- wurtzite MgSe (P6₃mc, hexagonal), Ir dopant on a Mg site (IrMg), 2.78% Ir substitution: PBE0 calculated maximum bandgap in the neighbourhood of the Fermi energy 2.910 eV, calculated E_LUMO − E_HOMO 2.910 eV, net μ_spin per cell 3 μ_B, largest local magnetic moment (spin contribution) 1.925 μ_B; vs experiment: undoped MgSe (zinc blende, F-43m): band gap = 4.05 eV (300 K)
- ordered Cd₀.₄Zn₀.₆S (Cm, monoclinic), neutral S monovacancy (VS) (site 2 of 5), 30 atoms/cell: HSE calculated maximum bandgap in the neighbourhood of the Fermi energy 2.548 eV, calculated E_LUMO − E_HOMO 2.548 eV